Q: What does MACE-MPA-0 (machine-learned potential) give for orthorhombic Co₁₁Ru (Pmm2, no. 25) (-1% biaxial strain in the (001) plane)?
A: The total energy per atom referenced to zero strain is 2.745 meV per atom and the mean biaxial stress (tension positive) is -4.040 GPa.

Q: What does GGA-PBEsol give for tetragonal ordered Cd₀.₅Zn₀.₅Te (P4̄m2, no. 115) (+1.2% biaxial strain in the (110) plane)?
A: The lowest Γ-point phonon frequency excluding acoustic modes (imaginary reported as negative) is 42.31 cm^-1.